First-principles data

RPBE//rev-vdW-DF2 run on adsorbed PF₂ on Co/Si-terminated CoSi(100) (remark: the same calculation in rev-vdW-DF2 missed its lab check) finished: formation energy taking HF(g), PH₃(g) and H₂(g) as reference states = -1.08 eV